Computed values

Within MACE-MPA-0 (machine-learned potential), the zinc mercury selenide ZnHg4Se5 in #82 is found to have a lowest optical-branch frequency at the BZ center (negative for an imaginary mode) of 20.84 cm-1.

YSc5AlN7 in R3m (-2% uniaxial strain along [1-100]) was studied in hybrid DFT (HSE06), where its calculated bandgap equals 1.0 eV.

Within mBJ, Sc2O2S in #164 (under biaxial strain of +3% in the (0001) plane, other dimensions fixed) is found to have a calculated direct band gap of 3.693 eV.

Within HISS, TiMnRhSi in F-43m is found to have a lowest optical-branch frequency at the BZ center (negative for an imaginary mode) of 285.1 cm-1.

Within DFT (PBEsol), the Zr-Au-Cu compound Zr2AuCu in #123 is found to have an average vF of 2.590 10⁵ m/s, a VRH shear modulus G of 19.24 GPa, a VRH Young's modulus of 55.20 GPa, a stiffness matrix element C11 of 146.3 GPa, a stiffness matrix element C12 of 137.2 GPa and a stiffness matrix element C13 of 136.7 GPa.

the Hf-Ta-Ru compound HfTa2Ru3 in #123 (lattice fixed to that of HfZr2Ru3) was studied in optB88-vdW, where its density of states within about 0.2 eV of the Fermi energy equals 1.281 states/eV per atom.

Al7P2Sb5 in #160 was studied in PET-MAD-S 1.6+D3(BJ) (machine-learned potential) (remark: without LO-TO splitting), where its ω_max(Γ) equals 429 cm-1.

Ge2N2O in #36 (under biaxial strain of +0.8% in the (001) plane) was studied in DFT (PBEsol), where its E(ε) − E(0) equals 1.101 meV per atom and its ⟨σ∥⟩ (tension positive) equals 1.607 GPa.

Within DFT (LDA), PbZn3Se2Te2 in Cm is found to have an average volume per atom of 28 Å³/atom.

the V-In-Ga compound V10InGa in #12 was studied in TM (remark: doubtful: the cell isn't fully relaxed), where its density of states within about 0.4 eV of the Fermi energy equals 0.997 states/eV per atom.

HgMg5S3Se3 in #156 was studied in hybrid DFT (HSE06), where its ρ equals 3.622 g/cm^3, its mean NN distance equals 2.511 Å, its length of lattice vector a equals 4.139 Å, its c equals 20.24 Å and its average Mg-site bond length (4 nearest neighbors) equals 2.530 Å.

ZrSi2C3 in #44 (-1.5% axial strain in the [010] direction) was studied in HLE17, where its calculated direct band gap equals 1.063 eV.